Calculations on an O atom (neighbours Zn at 1.87 Å (which has 4 O), Zn at 1.94 Å (5 O), Zn at 2.01 Å (5 O), Ga at 2.06 Å (4 O); 3.72 Å from the defect) at interstitial H (charge -1; as H on metal; nearest metals Ga at 1.7 Å, In at 2.3 Å, Ga at 2.5 Å, Ga at 2.6 Å and Zn at 3.1 Å) in amorphous InGaZnO₄ quenched at 270 K/ps with r2SCAN ΔSCF (remark: not checked against measurements; a learned potential made the glass; usually not the lowest form at this charge; without the cell's charged background, about 0.2 eV higher per unit of positive charge) yield an O 1s core-level shift (CLS) from the mean O binding energy in the pristine film of -0.11 eV.
Calculations on an O atom (bonded to 1 Al at 1.77 Å and 2 Hf at 2.12 to 2.16 Å; bonded to the added Al; 2.1 Å into the amorphous HfO2 from the electrode's outer plane) at Al on Ti's site (0.9 Å outside the electrode's outer plane) in a stack of sandwich of non-crystalline HfO₂ between TiN(001) slabs (oxygen content raised by 5.2 atoms per nm²) with r2SCAN ΔSCF (remark: atoms' shifts narrowly missed their lab check; one small model of the interface; the stack has a lower, rebuilt form; includes a wider rearrangement of the stack; atoms move off their sites) yield an O 1s core-level shift relative to the same atom in the defect-free structure of 0.65 eV.
With HSE06 ΔSCF, we obtain for an O atom (bonded to 2 Si at 1.61 to 1.62 Å with an angle of 136°; 2.1 Å from the defect's centre; 0.3 Å into the Si from the interface) at a regular Si-Si bond with added Cl (charge +1; 1.5 Å into the Si from the interface) in a stack of SiO₂/Si(001) (model 2) (remark: atoms' shifts narrowly missed their lab check; one small model of the interface; the named bond stays whole, and another breaks; includes this model's interface dipole) an O 1s binding energy shift relative to the average inside the defect-free amorphous SiO₂ of -0.20 eV.
Calculations on an O atom (bonded to 2 Si at 1.65 to 1.67 Å with an angle of 136°; 1.0 Å into the amorphous SiO2 from the interface at the Si face (0001) of 4H-SiC) in a stack of model 3 of the polar SiO₂/4H-SiC interfaces with HSE06 ΔSCF (remark: atoms' shifts narrowly missed their lab check; one small model of the interface) yield an oxygen 1s binding energy minus its average over the interior of the amorphous SiO₂ layer of -0.76 eV.
With r2SCAN ΔSCF, we obtain for an O atom (of a hydroxyl; neighbours In at 2.07 Å (which has 5 O), In at 2.16 Å (6 O); H at 0.999 Å; 1.0 Å from the defect) at interstitial H (charge +1; as a hydroxyl; nearest metals In at 2.7 Å, In at 2.8 Å, In at 2.9 Å, In at 3.0 Å and In at 3.1 Å) in amorphous multicomponent oxide with In, Ga and Zn cations in a mole ratio of 4:1:1 (remark: a learned potential made the glass; includes a lasting rearrangement of the glass; without the cell's charged background, about 0.2 eV higher per unit of positive charge) an O 1s core-level shift (CLS) from the mean O binding energy in the pristine film of 1.40 eV.
Calculations on the Sn-F pair (Sn_Hf–Fᵢ) in monoclinic HfO₂ (charge -1, atom: O with 2 Hf at 2.04 to 2.05 Å and 1 Sn at 2.15 Å, 2.2 Å from the defect) with HSE06 ΔSCF on r2SCAN geometries (remark: such values missed their lab check) yield an O 1s core-level shift relative to the same site in the perfect crystal of -0.36 eV and an O 1s core-level shift with respect to the site-averaged pristine bulk value of -0.62 eV.
With r2SCAN ΔSCF, we obtain for an O atom (of a hydroxyl; neighbours Zn at 2.00 Å (which has 4 O), Zn at 2.06 Å (4 O), In at 2.26 Å (5 O); H at 1.000 Å; 1.0 Å from the defect) at interstitial H (charge +1; as a hydroxyl; nearest metals Zn at 2.5 Å, In at 2.5 Å, Ga at 2.5 Å, Zn at 2.6 Å and In at 2.7 Å) in amorphous multicomponent oxide with In, Ga and Zn cations in a mole ratio of 1:3:2 (remark: a learned potential made the glass; without the cell's charged background, about 0.2 eV higher per unit of positive charge) an O 1s core-level shift (CLS) from the mean O binding energy in the pristine film of 1.13 eV.
With PBEsol ΔSCF on r2SCAN+rVV10 geometries, we obtain for an O atom (in C3H9OSi; bonded to C and Si; accepting an H bond from O) of the adsorbed product of the step O-H* + SiMe3(OMe) → O-SiMe2(OMe)* + CH4 on a-SiO₂ (4.1 OH/nm²) (θ = 0.69 nm⁻²) (remark: not checked against measurements; one small patch, and a learned potential made the glass; the surface is metastable, as it has a lower form; the product may have lower forms) a core-level O 1s binding-energy shift (relative to O bonded to C and Si in gaseous SiMe3(OMe)) of 0.65 eV.
With HSE06 ΔSCF, we obtain for an O atom (bonded to 1 Si at 1.71 Å and 2 Al at 1.84 to 2.07 Å; 4.3 Å from the defect's centre; 0.9 Å into the amorphous Al2O3 from the interface) at an O vacancy (charge +2; 0.5 Å into the amorphous SiO2 from the interface) in a stack of a-Al₂O₃/a-SiO₂ stack (remark: atoms' shifts narrowly missed their lab check; one small model of the interface) an O 1s binding energy shift relative to the average inside the defect-free amorphous Al₂O₃ of 2.21 eV.
Calculations on a substitutional Te impurity at the O site (TeO) in bixbyite In₂O₃ (charge +2, atom: O with 1 Te at 1.97 Å and 3 In at 2.24 to 2.40 Å, 2.0 Å from the defect) with r2SCAN ΔSCF (remark: such values missed their lab check) yield an O 1s core-level shift (CLS) referenced to the ideal bulk crystal of 1.82 eV, an initial-state O 1s binding-energy shift with respect to the pristine crystal of 2.01 eV and a final-state term of the O 1s CLS (referenced to the defect-free bulk) of -0.19 eV.
Calculations on a surface O atom (bonded to 4 La; 2.4 Å below the surface's top heavy atom; one of 5 alike) of hydroxyl-terminated hexagonal La₂O₃(0001) with a surface OH density of 10.0 nm⁻² with r2SCAN ΔSCF on r2SCAN+rVV10 geometries (remark: its lab check passed, but had no case like this; one of several forms of this termination; the surface is metastable, as it has a lower form; the substrate's O line converged slowly; a little less sure, as it converged slowly) yield a ΔEB(O 1s) relative to the substrate line of 0.08 eV and a core-hole screening contribution to the O 1s BE shift relative to the substrate signal of 0.21 eV.
With r2SCAN ΔSCF, we obtain for an O atom (neighbours In at 2.07 Å (which has 5 O), In at 2.07 Å (5 O), In at 2.12 Å (5 O); 2.74 Å from the defect) at an O vacancy (charge +2; the missing O was bonded to 1 In, 1 Ga and 1 Zn; nearest metals Zn at 2.4 Å, Ga at 2.7 Å, In at 2.8 Å, Zn at 3.2 Å and Zn at 3.3 Å) in amorphous In-Ga-Zn oxide (In:Ga:Zn = 5:1:6) (remark: not checked against measurements; a learned potential made the glass; without the cell's charged background, about 0.2 eV higher per unit of positive charge) an O 1s core-level shift (CLS) from the mean O binding energy in the pristine film of -0.10 eV.
Calculations on an O atom (bonded to 3 Hf at 2.03 to 2.24 Å; 2.2 Å from the defect's centre; 2.9 Å into the monoclinic HfO2 from the interface) at an O vacancy (charge +2; 1.8 Å into the monoclinic HfO2 from the interface) in a stack of monoclinic HfO₂(001)/amorphous SiO₂ stack with PBEsol ΔSCF on HSE06 geometries (remark: atoms' shifts narrowly missed their lab check; one small model of the interface; atoms move off their sites) yield an O 1s core-level shift relative to the mean binding energy inside the defect-free monoclinic HfO₂ of 0.51 eV, an O 1s core-level shift in the initial-state approximation, referenced to the average over interior sites of defect-free m-HfO₂ of 0.59 eV and a final-state relaxation contribution to the O 1s BE shift relative to the average for atoms inside pristine monoclinic HfO₂ of -0.08 eV.
With PBEsol ΔSCF on r2SCAN geometries, we obtain for a vacancy of La in rhombohedral LaAlO3 (R-3c) (charge -3, atom: O with 2 Al at 1.86 to 1.87 Å and 3 La at 2.59 to 2.66 Å, 2.7 Å from the defect) (remark: such values missed their lab check) an O 1s core-level shift (CLS) referenced to the ideal bulk crystal of -0.57 eV.
With r2SCAN ΔSCF, we obtain for the H-O pair (Hᵢ–Oᵢ) in sapphire (Al₂O₃) (charge +1, atom: O with 1 O at 1.46 Å and 2 Al at 1.86 to 1.99 Å, part of the defect) (remark: such values missed their lab check) an O 1s core-level shift (CLS) referenced to the ideal bulk crystal of 2.60 eV, an initial-state O 1s binding-energy shift with respect to the pristine crystal of 3.00 eV and a final-state term of the O 1s CLS (referenced to the defect-free bulk) of -0.40 eV.
With HSE06 ΔSCF on r2SCAN geometries, we obtain for an O atom (neighbours Ga at 1.86 Å (which has 4 O), Ga at 1.88 Å (4 O), Zn at 2.02 Å (4 O); 3.78 Å from the defect) at an O vacancy (charge 0; the missing O was bonded to 1 Ga and 2 Zn; nearest metals Zn at 1.4 Å, Ga at 1.5 Å, Zn at 2.2 Å, Ga at 3.2 Å and Ga at 3.5 Å) in amorphous Ga-Zn oxide (Ga:Zn = 1:2) (remark: not checked against measurements; a learned potential made the glass) an O 1s core-level shift (CLS) from the mean O binding energy in the pristine film of 0.53 eV.
With r2SCAN ΔSCF on HSE06 geometries, we obtain for an O atom (bonded to 1 H at 0.98 Å, 1 Ga at 1.84 Å and 1 Zn at 1.99 Å; bonded to the added H; 1.7 Å into the amorphous InGa3Zn2O8 from the interface) at a Ga vacancy with added 2 H (charge -1; 2.4 Å into the amorphous InGa3Zn2O8 from the interface) in a stack of amorphous Al2O3 on amorphous InGa3Zn2O8 (remark: atoms' shifts narrowly missed their lab check; one small model of the interface; includes a wider rearrangement of the stack) an O 1s binding energy shift relative to the average inside the defect-free amorphous InGa₃Zn₂O₈ of 0.33 eV.
With LAK ΔSCF on r2SCAN geometries, we obtain for an O atom (neighbours Zn at 1.95 Å (which has 4 O), In at 2.11 Å (5 O), In at 2.16 Å (6 O), In at 2.24 Å (6 O)) in amorphous multicomponent oxide with In, Ga and Zn cations in a mole ratio of 2:2:1 (defect-free quenched configuration #3) (remark: not checked against measurements; a learned potential made the glass) an O 1s core-level shift (CLS) from the mean O binding energy in the pristine film of 0.16 eV.
With HSE06 ΔSCF on r2SCAN+rVV10 geometries, we obtain for an O atom (in C6H15O3Ti; bonded to C and Ti, and to Ti of the surface) of the adsorbed product of the step O-Ti(OiPr)3* + H2O → O-Ti(OH)(OiPr)2* + iPrOH (earlier: Ti(OiPr)4 binds at O-H and loses OiPr as iPrOH) on hydroxylated anatase TiO2(001), with 4.7 terminal OH per nm² (coverage 0.78 per nm²) (remark: not checked against measurements; the real surface's full reconstruction is left out; the product may have lower forms) a core-level O 1s binding-energy shift (relative to O bonded to C and Ti in gaseous Ti(OiPr)4) of 0.28 eV.
With LAK ΔSCF on r2SCAN geometries, we obtain for an O atom (neighbours In at 2.05 Å (which has 5 O), In at 2.08 Å (5 O), In at 2.15 Å (6 O)) in amorphous multicomponent oxide with In, Ga and Zn cations in a mole ratio of 2:1:2 (defect-free quenched configuration #3) (remark: not checked against measurements; a learned potential made the glass) an O 1s core-level shift (CLS) from the mean O binding energy in the pristine film of -0.31 eV.
With r2SCAN ΔSCF, we obtain for an O atom (neighbours Zn at 1.96 Å (which has 4 O), Zn at 2.04 Å (5 O), Zn at 2.06 Å (4 O), Zn at 2.09 Å (4 O), In at 2.63 Å (5 O); 3.93 Å from the defect) at an O vacancy holding one H (charge -1; as H on metal; the missing O was bonded to 4 In; nearest metals In at 1.9 Å, In at 2.2 Å, In at 2.3 Å, In at 2.7 Å and Zn at 2.9 Å) in amorphous indium zinc oxide with an atomic In:Zn ratio of 1:2 (remark: not checked against measurements; a learned potential made the glass; it may ionize in a larger cell; metals trap two of the electrons, and in HSE06 such forms are almost never as stable as charge +1; without the cell's charged background, about 0.2 eV higher per unit of positive charge) an O 1s core-level shift (CLS) from the mean O binding energy in the pristine film of 0.06 eV.
Calculations on an O atom (bonded to 1 H at 0.99 Å and 2 In at 2.03 to 2.08 Å; bonded to the added H; 1.2 Å into the amorphous InGaZnO4 from the interface) at an O vacancy with added H (charge +3; 1.8 Å into the amorphous InGaZnO4 from the interface) in a stack of amorphous SiO2 on amorphous InGaZnO4 with HSE06 ΔSCF (remark: atoms' shifts narrowly missed their lab check; one small model of the interface; includes a wider rearrangement of the stack; atoms move off their sites; the passivant doesn't stay bonded at the defect) yield an O 1s binding energy shift relative to the average inside the defect-free amorphous InGaZnO₄ of 2.92 eV.
Calculations on an O atom (bonded to Ru) of intact adsorbed RuO4 on pristine Cu(111) (θ = 1.14 nm⁻²) with r2SCAN ΔSCF on r2SCAN+rVV10 geometries (remark: not checked against measurements; a charge-transfer final state, so the main line may lie higher) yield a chemical shift of the oxygen 1s binding energy relative to oxygen bonded to ruthenium in RuO₄ vapour, corrected by adding the work function of the adsorbate-free surface of -4.95 eV and an O 1s BE shift due to final-state effects, referenced to O bound to Ru in RuO₄ vapor (WF of the adsorbate-free surface added to the BE) of -3.31 eV.
Calculations on the vacancy-vacancy pair (VO–VSn) in α-SnO (charge 0, atom: O with 3 Sn at 2.09 to 2.13 Å, 2.5 Å from the defect) with PBEsol ΔSCF on r2SCAN geometries (remark: such values missed their lab check) yield an O 1s core-level shift (CLS) referenced to the ideal bulk crystal of -0.36 eV.
Calculations on an O atom (bonded to 1 Si at 1.68 Å and 2 Al at 1.91 to 1.99 Å; 1.8 Å from the defect's centre; 1.2 Å into the amorphous Al2O3 from the interface) at an O vacancy (charge 0; 0.2 Å into the amorphous Al2O3 from the interface) in a stack of Al₂O₃/Si(001) with HSE06 ΔSCF (remark: atoms' shifts narrowly missed their lab check; one small model of the interface; includes a wider rearrangement of the stack) yield an O 1s core-level shift relative to the same atom in the defect-free structure of 0.93 eV.
With HSE06 ΔSCF on r2SCAN geometries, we obtain for an O atom (of a hydroxyl; neighbours Ga at 1.88 Å (which has 4 O), In at 2.14 Å (6 O); H at 0.973 Å; 0.97 Å from the defect) at interstitial H (charge +1; as a hydroxyl; nearest metals Ga at 2.4 Å, Ga at 2.6 Å, In at 2.7 Å, Ga at 2.9 Å and Ga at 3.6 Å) in amorphous indium gallium oxide with an atomic In:Ga ratio of 1:5 (remark: a learned potential made the glass; without the cell's charged background, about 0.2 eV higher per unit of positive charge) an O 1s core-level shift (CLS) from the mean O binding energy in the pristine film of 1.62 eV.
Calculations on an O atom (neighbours Zn at 2.05 Å (which has 4 O), In at 2.05 Å (5 O), Zn at 2.07 Å (4 O), In at 2.28 Å (5 O); 2.5 Å from the defect) at an O vacancy (charge +2; the missing O was bonded to 1 In and 3 Zn; nearest metals Zn at 2.0 Å, Zn at 2.0 Å, Zn at 2.3 Å, In at 2.7 Å and In at 3.3 Å) in amorphous indium zinc oxide with an atomic In:Zn ratio of 2:1 with r2SCAN ΔSCF (remark: not checked against measurements; a learned potential made the glass; without the cell's charged background, about 0.2 eV higher per unit of positive charge) yield an O 1s core-level shift (CLS) from the mean O binding energy in the pristine film of 0.26 eV.
Calculations on an O atom (neighbours Ga at 1.83 Å (which has 4 O), Ga at 1.83 Å (4 O), Zn at 2.05 Å (5 O)) in amorphous Ga-Zn oxide (Ga:Zn = 1:1) (defect-free, quenched sample 1) with LAK ΔSCF on r2SCAN geometries (remark: not checked against measurements; a learned potential made the glass) yield an O 1s core-level shift (CLS) from the mean O binding energy in the pristine film of 0.09 eV.
With r2SCAN ΔSCF, we obtain for an O atom (neighbours Zn at 1.88 Å (which has 4 O), Zn at 1.94 Å (3 O), In at 2.11 Å (5 O), Zn at 2.41 Å (5 O); 3.21 Å from the defect) at an O vacancy (charge 0; the missing O was bonded to 1 Ga and 3 Zn; nearest metals Zn at 1.5 Å, Zn at 1.6 Å, Zn at 1.9 Å, Ga at 2.6 Å and Zn at 3.1 Å) in amorphous multicomponent oxide with In, Ga and Zn cations in a mole ratio of 1:3:6 (remark: not checked against measurements; a learned potential made the glass; includes a lasting rearrangement of the glass) an O 1s core-level shift (CLS) from the mean O binding energy in the pristine film of -0.57 eV.
Calculations on an O atom (bonded to 2 Si at 1.66 to 1.68 Å and 1 Hf at 2.71 Å; 2.3 Å into the amorphous SiO2 from the SiO2/HfO2 interface nearest the channel's upper face) in a stack of HfO₂/SiO₂:N/Si(001) with HSE06 ΔSCF (remark: atoms' shifts narrowly missed their lab check; one small model of the interface) yield a ΔEB(O 1s) relative to the average inside the amorphous SiO₂ on the upper channel face of 0.19 eV.
Calculations on an O atom (bonded to 3 Al at 1.77 to 1.78 Å; 3.8 Å into the amorphous Al2O3 from the interface) in a stack of orthorhombic HfO2(100) on amorphous Al2O3 with r2SCAN ΔSCF on HSE06 geometries (remark: atoms' shifts narrowly missed their lab check; one small model of the interface; the band offset between the layers probably has the wrong sign) yield an O 1s core-level shift (CLS) from the average BE inside the orthorhombic HfO₂ layer of 1.36 eV.
With LAK ΔSCF on r2SCAN geometries, we obtain for an O atom (neighbours Zn at 2.02 Å (which has 5 O), Zn at 2.04 Å (4 O), In at 2.11 Å (4 O), Zn at 2.19 Å (6 O); 2.56 Å from the defect) at interstitial H (charge -1; as H on metal; nearest metals Zn at 1.7 Å, In at 1.8 Å, Zn at 2.6 Å, Ga at 3.2 Å and Zn at 3.2 Å) in amorphous multicomponent oxide with In, Ga and Zn cations in a mole ratio of 1:1:4 (remark: not checked against measurements; a learned potential made the glass; usually not the lowest form at this charge; without the cell's charged background, about 0.2 eV higher per unit of positive charge) an O 1s core-level shift (CLS) from the mean O binding energy in the pristine film of -1.09 eV.